First-principles data

compound; symmetry; case; theory; remark; surface energy σ [J/m²]; measured
RbNbCl6; R-3m; (11-20) surface, 9.6 Å film; r2SCAN+rVV10; -; 0.12; -
Ti4CoCu3; I4mm; (100) surface, 8.6 Å film; r2SCAN+rVV10; -; 2.10; -
fergusonite lutetium niobate; -; (110) surface, film thickness 14.0 Å; MACE-MPA-0 (machine-learned potential); -; 1.09; -
intermetallic NbNi₂Zn₃; P4/mmm; (110) surface, film thickness 8.1 Å; LDA; doubtful: it includes the strain energy of another functional's geometry; 2.43; -
bcc iron; -; (110) surface, film thickness 11.8 Å; LDA; -; 3.18; Fe (Im-3m): mean surface energy = 1.95 J/m² (in ultra high vacuum or helium)
intermetallic Mg₃Pd₂In; P4/mmm; (110) surface, film thickness 4.4 Å; MACE-MPA-0 (machine-learned potential); -; 0.84; -
MgSc2Pd4Sn; R-3m; (11-20) surface, 11.4 Å film; PET-MAD-S 1.6 (machine-learned potential); -; 1.23; -
intermetallic CoCuSnBi; P3m1; (11-20) surface, film thickness 4.1 Å; r2SCAN+rVV10; -; 1.00; -
Sc₂BiSe (scandium bismuth selenide); R-3m; (10-10) surface, film thickness 6.9 Å; vdW-DF3-opt1; doubtful: it includes the strain energy of another functional's geometry; 0.88; -
Pb₂CdS₃ (lead cadmium sulfide); Cmcm; (001) surface, film thickness 11.7 Å; PET-OMAD-S (machine-learned potential); -; 0.18; -
FrGaP (francium gallium phosphide); Immm; (100) surface, film thickness 7.7 Å; r2SCAN; -; 0.67; -
intermetallic ZrIn₃; I4/mmm; (100) surface, film thickness 10.6 Å; CHGNet 0.3.0 (machine-learned potential); -; 0.46; -
ordered Ta₀.₈Nb₀.₂C; I4/m; (001) surface, film thickness 8.9 Å; r2SCAN; -; 1.63; -
intermetallic MnCo₃Al₄; P4/mmm; (110) surface, film thickness 8.0 Å; WC; doubtful: it includes the strain energy of another functional's geometry; 2.42; -
Zr2PtSi2; P4/mbm; (100) surface, 12.7 Å film; r2SCAN; -; 1.97; -
intermetallic La₆ZnIn; I4/mmm; (100) surface, film thickness 7.9 Å; r2SCAN; -; 0.69; -